Calculated properties

Calculations on the reaction cymene* + O* → cyclo[C(CH(CH2)(CH3))CHCHC(CH3)CHCH]* + OH* on Ru(10-15) (cymene: p-cymene) with rev-vdW-DF2 (remark: not checked against measurements) yield a Δ_rE for separately adsorbed species of 0.00 eV.